Compound & Case & Functional & Remark & Initial-state In 1s core-level shift (CLS) from the mean In binding energy in the defect-free film [eV] & Initial-state chemical shift of the In 1s XPS binding energy from the same atom's defect-free value [eV] \\
\hline
am-InGaZnO$_4$ & In atom (bonded to 5 O; 3.17 Å from the defect) at an O vacancy holding one H (charge -1; as H on metal; the missing O was bonded to 2 Ga and 1 Zn; nearest metals Ga at 1.9 Å, Zn at 2.1 Å, Ga at 2.7 Å, Ga at 3.1 Å and Zn at 3.4 Å) & r2SCAN & not checked against measurements; a learned potential made the glass; it may ionize in a larger cell; metals trap two of the electrons, and in HSE06 such forms are almost never as stable as charge +1; without the cell's charged background, about 0.2 eV higher per unit of positive charge; with the core hole its sign may differ & -0.19 & 0.04 \\